Q: What does r2SCAN+rVV10 with HSE06 band edges give for Pm-3m Ti3InN(110) on I-42d CuGaSe2(101) (remark: this method failed a lab check: a barrier's change between two metals on one substrate)?
A: The electron injection barrier is 0.29 eV and the hole injection barrier is 1.07 eV.

Task: estimate the r²SCAN result for (010)-oriented ScSi contact on (001)-oriented silicon, with antimony substituted for silicon at the interface (incorporated dose: 0.42x10^14 at/cm2) (remark: the Fermi level reaches a band edge; an idealized interface; this method failed its lab check).
Answer: ΔΦ$_{Bn}$ (doped − undoped) 0.00 eV

Q: What does HSE06 with spin–orbit coupling give for the In$_{0.1875}$Al$_{0.25}$Ga$_{0.5625}$N–GaN heterointerface on GaN(0001)?
A: The conduction band lineup (GaN measured from In$_{0.1875}$Al$_{0.25}$Ga$_{0.5625}$N) is 0.218 eV, the calculated bandgap of In$_{0.1875}$Al$_{0.25}$Ga$_{0.5625}$N is 3.034 eV and the calculated bandgap of GaN is 3.223 eV.

Q: What does r2SCAN+rVV10 give for NiAl(110) on YF3(001) (β-YF3 structure) (remark: this method failed a lab check: a work of adhesion's change between two substrates)?
A: The ideal work of separation (W$_{sep}$) is 0.65 J m⁻², the W$_{ad}$ (capped at 2γ_metal) is 0.65 J m⁻² and the wetting angle θ is 132 deg.

Q: What does r2SCAN+rVV10 with HSE06 band edges give for I-42m Cu$_2$WS$_4$(001)/Fd-3m Ge(100)?
A: The valence band lineup (Cu$_2$WS$_4$ measured from Ge) is -1.23 eV and the conduction band lineup (Cu$_2$WS$_4$ measured from Ge) is 0.40 eV.

Q: What does HSE06 with spin–orbit coupling give for In0.3125Al0.0625Ga0.625P/In0.3125Ga0.6875As0.5625P0.4375 on GaAs(001)?
A: The conduction band lineup (In$_{0.3125}$Ga$_{0.6875}$As$_{0.5625}$P$_{0.4375}$ measured from In$_{0.3125}$Al$_{0.0625}$Ga$_{0.625}$P) is -0.315 eV, the valence band lineup (In$_{0.3125}$Al$_{0.0625}$Ga$_{0.625}$P measured from In$_{0.3125}$Ga$_{0.6875}$As$_{0.5625}$P$_{0.4375}$) is -0.321 eV, the calculated bandgap of In$_{0.3125}$Al$_{0.0625}$Ga$_{0.625}$P is 2.021 eV and the calculated bandgap of In$_{0.3125}$Ga$_{0.6875}$As$_{0.5625}$P$_{0.4375}$ is 1.385 eV.

Task: estimate the r2SCAN+rVV10 result for P-3m1 SiTe$_2$(10-10) on top of P-3m1 AgScSe$_2$(10-10).
Answer: shortest nearest-neighbor distance across the interface 2.61 angstrom and interfacial dipole -0.55 eV

Task: estimate the r²SCAN result for a-Er$_{0.7}$Al$_{0.3}$O$_{0.91}$N$_{0.39}$ on a 1L-WSe$_2$ substrate (remark: a learned potential made the glass; this method failed its lab check).
Answer: gate insulator density ρ$_{ins}$ 7.489 g/cc and ε$_{inf}$ (insulator) 4.172

Q: What does r2SCAN+rVV10 with HSE06 band edges give for F-43m TiCoSb(110) covered by P6/mmm TiB$_2$(10-11) (remark: this method failed a lab check: a barrier's change between two metals on one substrate)?
A: The electron injection barrier is 0.66 eV and the hole injection barrier is 0.74 eV.

Task: estimate the r2SCAN+rVV10 result for Fm-3m CaF$_2$(111) on top of I4/mmm WSi$_2$(110) (remark: this method missed its lab check).
Answer: film material's bulk k-value (static, out-of-plane) 7.05 and electronic contribution to the film material's bulk dielectric constant along the normal 2.20

Task: estimate the r2SCAN with HSE06 band edges result for Cr$_3$Si/AlAs(110) (remark: this method failed a lab check: a barrier's change between two contacts on one III–V crystal; this method failed a lab check: a barrier's change between two nitrides or other such compounds on Si or Ge).
Answer: electron injection barrier 0.76 eV and hole injection barrier 1.24 eV

Q: What does r2SCAN+rVV10 give for Fm-3m TaC(100) on top of I4/mmm Ca$_4$Bi$_2$O(001)?
A: The shortest nearest-neighbor distance across the interface is 2.62 angstrom and the interfacial dipole is 0.42 eV.

Task: estimate the r2SCAN+rVV10 result for I-42d SiO$_2$(110) on top of Pm-3m LaAlO$_3$(110).
Answer: separation work 1.93 J m⁻², shortest nearest-neighbor distance across the interface 1.63 angstrom and interfacial dipole 0.36 eV

Task: estimate the HSE result for Br as an interstitial at the interface of GaAs on Ge(001) (1.55×10¹⁴ per cm²) (remark: another sort of site lies lower).
Answer: energy change on moving from the main interface site to an interstitial site in the bulk of germanium 0.05 eV and E$_{rel}$ of the interface interstitial vs. the main interface site 0.00 eV

Q: What does r²SCAN give for AuPb$_2$/6H-SiC(000-1)?
A: The interface energy is 1.71 J m⁻².

Task: estimate the r2SCAN+rVV10 result for Cmcm La$_3$TaO$_7$(001) on top of Pa-3 MgSe$_2$(100).
Answer: separation work 0.67 J m⁻², shortest nearest-neighbor distance across the interface 1.93 angstrom and interfacial dipole -0.38 eV

Task: estimate the r2SCAN+rVV10 with HSE06 band edges result for R3m KNO$_3$(11-20)/P6$_3$/mmc MoS$_2$(0001).
Answer: valence band lineup (KNO$_3$ measured from MoS$_2$) -1.96 eV and conduction band lineup (KNO$_3$ measured from MoS$_2$) 1.65 eV

Task: estimate the r2SCAN+rVV10 result for I-42d ZnGeP$_2$(110) on top of Fm-3m Na$_2$O(110).
Answer: separation work 1.52 J m⁻², shortest nearest-neighbor distance across the interface 1.88 angstrom and interfacial dipole 3.44 eV

Task: estimate the r2SCAN+rVV10 result for R-3m YOF(0001) on top of 1L-MoSe$_2$ (remark: an idealized interface; this method failed its lab check).
Answer: inverse interfacial capacitance density in the static limit 10.3 m²/F and ΔEOT in the static (relaxed-ion) limit 3.6 angstrom

Q: What does r2SCAN+rVV10 give for P4/nmm BiOCl(001) on top of 1L-MoS$_2$ (remark: this method missed its lab check)?
A: The out-of-plane electronic dielectric constant of the film is 4.76.

Q: What does r2SCAN+rVV10 give for Fm-3m LaSb(100) on top of P4$_2$/mnm MnF$_2$(110)?
A: The shortest nearest-neighbor distance across the interface is 2.38 angstrom and the interfacial dipole is -0.65 eV.

Task: estimate the r2SCAN+rVV10 result for SnO$_2$(100) (rutile structure) covered by Cu$_3$Au(111).
Answer: interlayer distance at the interface 1.69 angstrom

Task: estimate the r2SCAN+rVV10 result for F-43m ZnSe(111)A on top of P-3m1 AgScSe$_2$(0001).
Answer: shortest nearest-neighbor distance across the interface 2.57 angstrom

Q: What does r2SCAN+rVV10 give for Ag(001) on MgAl2O4(001) (spinel structure) (remark: this method failed a lab check: a work of adhesion's change between two substrates)?
A: The ideal work of separation (W$_{sep}$) is 0.81 J m⁻², the W$_{ad}$ (capped at 2γ_metal) is 0.81 J m⁻² and the wetting angle θ is 112 deg.